DFT results

Compound; Space group; Case; Functional; Shortest distance between the two Cu atoms [Å]
triclinic CuGa₇Te₉; P1; small pair separation; PBEsol; 3.683
orthorhombic Pt₇CuBa₄; C222₁; dopant pair: middle; r2SCAN; 4.898